ZrV2C2 (No. 71) | DFT (PBEsol) | N(E) within ~0.2 eV of EF: 0.367 states/eV per atom | Voigt–Reuss–Hill shear modulus: 144.4 GPa | E_VRH: 350.9 GPa | direction-averaged ωp: 3.603 eV | product of resistivity and electron mean free path, averaged over directions: 16.32 10⁻¹⁶ Ω m² | polycrystalline Poisson's ratio ν (Hill average): 0.215
Zr4CN (I-4m2), on the lattice of Ti4CN | WC | N(E) within ~0.2 eV of EF: 0.428 states/eV per atom
CuGePSe (No. 160) | MS2 | N(E) within ~0.2 eV of EF: 0.129 states/eV per atom
SrPt3Ga2 (P6/mmm) | r2SCAN meta-GGA | N(E) within ~0.2 eV of EF: 0.237 states/eV per atom